Formula; Space group; Case; Method; Remark; Q (V_Ir mechanism, equilibrium, Ir-rich, from the most stable site) [eV]; Activation energy for Ir-vacancy-mediated diffusion at equilibrium under Si-rich conditions, referenced to the most stable site [eV]
IrSi; Pnma; dissolved Zr, rich limits set by the pure elements or spontaneous vacancies, ignoring other compounds; r²SCAN; "this method missed its lab check; may not be converged with the cell's size; this route is in doubt"; 4.96; 2.30